Q: What does DFT (LDA) give for Sn<sub>2</sub>KRbO<sub>3</sub> [R-3m]?
A: The second-order elastic constant C<sub>33</sub> is 66.64 GPa, the second-order elastic constant C<sub>44</sub> is 10.86 GPa, the highest Gamma-point phonon wavenumber of the calculated cell is 684.4 cm⁻¹, the Poisson's ratio (Voigt–Reuss–Hill average) is 0.246, the v<sub>L</sub> (polycrystal) is 3.785 km s⁻¹ and the transverse sound velocity v<sub>t</sub> of the polycrystalline aggregate is 2.197 km s⁻¹.